First-principles data

formula & system & method & remark & net s spin on the atom (in its PAW sphere) [electrons] & net p spin on the atom (in its PAW sphere) [electrons] & net d spin on the atom (in its PAW sphere) [electrons] \\
\hline
melt-quenched amorphous InGaZnO4 (quench rate 3 K/ps) & Zn atom (neighbours O at 1.95, 2.00, 2.02 and 2.12 Å; nearest metal Zn at 2.80 Å; 1.88 Å from the defect) at an O vacancy (charge +1; the missing O was bonded to 1 In, 1 Ga and 2 Zn; nearest metals Ga at 1.8 Å, Zn at 1.9 Å, In at 2.5 Å, Zn at 2.8 Å and Ga at 3.6 Å) & r2SCAN & a learned potential made the glass; it may ionize in a larger cell; this form is never the stable one in HSE06 & 0.009 & 0.008 & 0.011 \\
a-In–Ga–Zn–O with cation ratio In:Ga:Zn = 5:1:3 & In atom (neighbours O at 2.08, 2.09, 2.11, 2.22 and 2.34 Å; nearest metal Ga at 3.13 Å; 2.48 Å from the defect) at an O vacancy (charge +1; the missing O was bonded to 3 In and 1 Zn; nearest metals Zn at 1.8 Å, In at 2.2 Å, In at 2.3 Å, In at 2.5 Å and In at 3.6 Å) & HSE06 on r2SCAN geometries & a learned potential made the glass; it may ionize in a larger cell; this form is never the stable one in HSE06 & 0.004 & 0.001 & 0.001 \\